DFT results

* SrCaPt$_{6}$O$_{8}$ (Pm-3): GGA-PBE atomic volume 13 Å^3/atom